DFT results

According to r²SCAN, the (100) surface of Ge4WO11 (P-1) has an E_vac − E_VBM of 8.48 eV.